DFT results

triclinic CoCuP2O7 (space group P1, No. 1) by r²SCAN+U -> Pugh's ratio B/G 2.60, longitudinal wave velocity 6.05 km s⁻¹, speed of sound (transverse waves) 3.05 km s⁻¹, mean sound velocity v_m 3.42 km s⁻¹, θ_Debye 459 K, κ_L,min 1.4 W/(m K)
orthorhombic AlGaAgZr (space group Pmmm, No. 47) by r2SCAN -> abs(C_Q) for Al 10.1 MHz, highest Al NQR frequency 2.96 MHz